First-principles data

At the DFT-PBEsol level, Lu<sub>2</sub>IrPd (No. 225) shows a phonon-limited resistivity at 300 K along the best direction, with spin-orbit coupling of 6.74 μΩ cm, a ratio of the highest to the lowest resistivity by direction, with spin-orbit coupling of 1, a phonon-limited resistivity at 77 K by Ziman's formula, with spin-orbit coupling of 1.38 μΩ cm, a rise of the phonon-limited resistivity with temperature at 300 K, with spin-orbit coupling of 0.345 % per K, a Drude lifetime of the electrons at 300 K, with spin-orbit coupling of 23.2 fs and a plasma energy in PBEsol, with spin-orbit coupling of 5.60 eV.